Computed values

Within ωB97M-V/SMD//B3LYP-D4 with no outer waters, the formation of the neutral complex [Pb(C2H6O7P2)(H2O)3] from [Pb(H2O)6]²⁺ and C2H6O7P2²⁻ with release of 3 H2O in aqueous solution (ligand, in any protonation state: 1-hydroxyethane-1,1-diphosphonate) (remark: this method missed its lab check; the method's mean absolute error on like measurements is 8.1 log units) is found to have a log10 of the binding constant at 25 °C of 14.1 and a standard Gibbs energy of reaction at 25 °C of -80.5 kJ/mol.